WSiO4 (P4/mmm), at 5 GPa by DFT-PBE -> average volume per atom 9 A^3/atom
monoclinic CdMnSe2 (Cm) by DFT-PBEsol -> average volume per atom 26 A^3/atom
AlB5N6 (P31m) by GFN1-xTB (tight binding) -> average volume per atom 7 A^3/atom
rhombohedral Mg3Al2O6 (R3m), (0001) plane strained biaxially by -1.6% by PET-MAD-S 1.6 (machine-learned potential) -> average volume per atom 10 A^3/atom
orthorhombic ordered AgGa0.5Al1.5 (Pmmm), 3 GPa by PET-OMAD-S (machine-learned potential) (remark: doubtful: it relaxed to a cell whose proportions differ from the given one's by over 8%) -> average volume per atom 18 A^3/atom
triclinic ordered MgS0.25Se0.25Te0.5 (P1) by PET-OMAD-S (machine-learned potential) -> average volume per atom 28 A^3/atom
tetragonal ordered Hf0.5Zr0.25Ti0.25O2 (I-42m), -0.8% uniaxial deformation along [100] by DFT-PBE -> average volume per atom 11 A^3/atom
trigonal GeMo3C3Sn (P3m1) by DFT-PBE -> average volume per atom 16 A^3/atom
tetragonal Cd3Se2Te (I4/mmm) by PET-OMat-S (machine-learned potential) -> average volume per atom 26 A^3/atom
orthorhombic B4N3P (Pmm2), +2.4% uniaxial deformation along [010] by DFT-PBEsol -> average volume per atom 7 A^3/atom
cubic CsMoO3 (Pm-3m) by DFT-PBEsol -> average volume per atom 13 A^3/atom
tetragonal ordered CdS0.5Se0.5 (P4/mmm) by PET-OMat-S (machine-learned potential) -> average volume per atom 22 A^3/atom
tetragonal GeSb2Te4 (I-4m2) by DFT (LDA) -> average volume per atom 31 A^3/atom
hexagonal TaNb2N3 (P-6m2), (0001) plane strained biaxially by +0.75% by DFT-PBEsol -> average volume per atom 11 A^3/atom
Heusler FeCo2Ge by revPBE -> average volume per atom 12 A^3/atom
trigonal SnPb5C4Ge2 (P3m1), 2 GPa by DFT (LDA) -> average volume per atom 20 A^3/atom